Simulation summary

Formula, Symmetry, System, Functional, Remark, Result, expt.
Sc5Ge3, Fmmm, "neutral H in an interstitial position (H_i), supercell of 32 atoms", vdW-DF3-opt2, -, density of states within about 0.4 eV of the Fermi level 1.018 states/eV per atom, -
RuNi4Al5, C2/m, "(1 0 0) facet, 11.8-Å-thick slab", WC, -, density of states within about 0.2 eV of the Fermi level 0.437 states/eV per atom, -
Ca6RhPt, P-31c, -, r²SCAN, -, lattice constant a 6.846 Å; lattice constant c 13.36 Å, -
RhCu2Al3, P-3m1, "neutral Al-on-Rh antisite (Al_Rh), supercell of 36 atoms", GGA-PBEsol, -, density of states within about 0.4 eV of the Fermi level 0.261 states/eV per atom, -
ordered ZnTe0.75S0.25, P-43m, -, GGA-PBEsol, -, birefringence (extraordinary less ordinary index) 0.000, -
ferroferric oxide (Fe3O4), Fd-3m, -, HISS, -, largest spin moment on one atom 3.385 μB, "ordered moment = 3.82 μB (for Fe, A site, polarized neutron diffraction)"
Fe3Co5, I4/mmm, -, GGA-PBEsol, -, bulk modulus 207 GPa, -
ScZrPtPd, -, "(110) slab, approx. thickness 9 Å, Ag instead of the outermost Pd", rVV10, -, density of states within about 0.2 eV of the Fermi level 0.957 states/eV per atom, -
In5Al2As6Sb, Cm, "neutral H in an interstitial position (H_i), 28-atom supercell, elemental reference states", HSE, doubtful: it includes the strain energy of another functional's geometry, formation energy 1.93 eV, -
MgV2Cl6, C2/m, "two-dimensional (2D) nanosheet, 2 layers thick", r2SCAN+D3(BJ), not the ground state, net magnetic moment 0.67 μB per atom, -
Hf3Rh2Al3, P-62m, "In incorporated on the Al sublattice (In_Al), on 1 of 9 sublattice sites", r²SCAN, -, density of states within about 0.4 eV of the Fermi level 0.450 states/eV per atom, -
TiZn3, P63/mmc, "(0001) surface, 10.7 Å film", PET-OMAD-S (machine-learned potential), -, surface energy 1.57 J/m², -